DFT results

Q: What does rev-vdW-DF2 give for the reaction Al(C2H5)Br2* → Al(C2H5)Br* + Br* on Al-terminated γ-TiAl(110)?
A: The length of the breaking Al-Br bond in the transition state is 3.21 Å, the absolute value of the transition-state imaginary frequency, frozen slab is 35 cm^-1, the net adsorbate charge at the transition state from Bader analysis is -1.25 e and the ZPE correction to the forward barrier is 0.00 eV.

Q: What does rev-vdW-DF2 give for the reaction AlBr2* → AlBr* + Br* on Al-terminated Al3Ta(110)?
A: The length of the breaking Al-Br bond in the transition state is 5.20 Å, the absolute value of the transition-state imaginary frequency, frozen slab is 14 cm^-1, the net adsorbate charge at the transition state from Bader analysis is -0.72 e and the ZPE correction to the forward barrier is -0.01 eV.